Simulation summary

intermetallic Ca₂Ni₃ [Immm] / r²SCAN / formation energy per atom -0.10 eV/atom
C₃H₁₀N₉NaO₅ [Pc] / HSE06 / calculated lowest direct bandgap 4.18 eV / calculated E_g^SOC 4.07 eV